Calculated properties

With DFT (LDA), we obtain for ordered In0.75Al0.25N (P3m1, no. 156) an atomic volume of 14.1 Å3/atom.

Calculations on Na2NiSe2O6 (R-3m) with DFT-r2SCAN yield a largest local spin magnetic moment μ_spin of 1.680 μB.

With DFT-PBE, we obtain for ordered HfSn0.5Si0.5O4 (Cmm2, no. 35) (biaxial ε_∥ = -1.5%, (010) plane) (remark: doubtful) a total energy per atom referenced to zero strain of 9.070 meV atom⁻¹.

Calculations on cubic perovskite SrVO3 (at a pressure of 12 GPa) with DFT-PBE yield a lattice constant a of 3.786 Å, a density of 5.710 g/cm^3 and a ⟨d_NN⟩ of 2.050 Å. In the lab, SrVO3 (perovskite, Pm-3m) at ambient pressure shows a = 3.841 Å (powder diffraction).

Calculations on Li2MnF6 (lithium hexafluoromanganate(IV)) (P-3m1, no. 164) (biaxial ε_∥ = -2%, (0001) plane) with MACE-MPA-0 (machine-learned potential) yield a total energy per atom referenced to zero strain of 3.032 meV atom⁻¹ and an average of the two in-plane principal stresses (tension taken as positive) of -2.280 GPa.

Calculations on ordered Hg0.5Cd0.5S0.5Te0.5 (R3m, no. 160) (at a pressure of 2 GPa) with DFT-PBEsol yield a lattice constant a of 4.303 Å, a lattice constant c of 21.21 Å, a density of 6.923 g/cm^3, a ⟨d_NN⟩ of 2.583 Å, a minimum distance from S to its nearest neighbors of 2.516 Å and a maximum distance from S to its first-shell neighbors of 2.563 Å.

With DFT-r2SCAN, we obtain for PbZnO2 (P4/nmm, no. 129) (biaxial ε_∥ = +3%, (001) plane) (remark: doubtful) a hole effective mass (harmonic mean over directions) of 0.770 mₑ.

With SCAN, we obtain for GaAlSe3 (Cm, no. 8) an electron effective mass m* of 0.17 mₑ.

With SevenNet-l3i5 (machine-learned potential), we obtain for ordered Ba0.5Ca0.5SnO3 (P4/mmm, no. 123) an atomic volume of 14.1 Å3/atom.

With DFT-PBEsol, we obtain for TaNb2VO10 (Amm2, no. 38) (biaxial ε_∥ = -1%, (100) plane) a maximum distance from O to its first-shell neighbors of 1.999 Å and a strain component in the direction normal to (100) of 0.080 %.

Calculations on SrTaNb2C6 (Cm) (-2.4% biaxial strain in the (010) plane) with DFT-r2SCAN yield an average DOS within approximately ±0.2 eV of the Fermi level of 0.377 states/eV per atom.

With PET-OMAD-S (machine-learned potential), we obtain for MgLa6Zn (P4/mmm) an enthalpy of formation of -0.16 eV atom⁻¹.

With DFT-PBEsol, we obtain for CdAuAlO4 (R3m, no. 160) a lattice constant a of 3.376 Å, a lattice constant c of 26.31 Å, a density of 7.679 g/cm^3 and a ⟨d_NN⟩ of 2.005 Å.

With DFT-PBE, we obtain for Al3PAsSb (Imm2, no. 44) (remark: doubtful) an electron effective mass m* of 0.18 mₑ.

With BLYP, we obtain for Cd2SeTe (P3m1) an atomic volume of 35.1 Å3/atom.

Calculations on Sn3P2S3 (P-62m, no. 189) with DFT-PBE (remark: doubtful: it includes the strain energy of another functional's geometry) yield an enthalpy of formation of 0.24 eV atom⁻¹.

With DFT-PBEsol, we obtain for Au2InSn (P4/mmm) an average band velocity magnitude at E_F of 11.16 10⁵ m/s.

Calculations on PtH4 (I41md, no. 109) (biaxial ε_∥ = -2%, (001) plane) with PET-OMAD-S (machine-learned potential) yield a lowest ω_opt(Γ) (< 0 if imaginary) of 115.1 cm⁻¹.

With PET-OMat-S (machine-learned potential), we obtain for cubic dititanium carbide a compression modulus of 137 GPa.

Calculations on VSSe (P3m1, no. 156) (at the lattice parameters of NbSSe) with PBE+D3(BJ) yield a net magnetization of 0.27 Bohr magnetons per atom.

With DFT-PBE, we obtain for ordered Hf0.5Ti0.5S2 (I-4m2, no. 119) an enthalpy of formation of -1.27 eV atom⁻¹.

With CHGNet 0.3.0 (machine-learned potential), we obtain for Hf3Si3N8 (R3) (+0.5% uniaxial strain along [1-100]) an atomic volume of 12.0 Å3/atom.

With HSE06@PBE, we obtain for Ga3P2As (P3m1, no. 156) (biaxial ε_∥ = +1.6%, (0001) plane) a computed smallest direct gap of 1.847 eV.

With DFT (LDA), we obtain for ordered GeS0.25Se0.75 (Pm, no. 6) (remark: doubtful) a hole effective mass (harmonic mean over directions) of 0.543 mₑ.